Computed values

tetragonal CoCu$_{2}$Br$_{4}$ (101) surface (I$\bar{4}$2m, No. 121), t$_{film}$ = 9.9 Å by HISS → electron affinity 3.4 eV
Sr2Pb4TeSe5 (C2/m) by vdW-DF3-opt2 (remark: doubtful: it includes the strain energy of another functional's geometry) → energy of mixing from SrPb2Te3 and SrPb2Se3 in the P-3m1 structure -3.000 meV/atom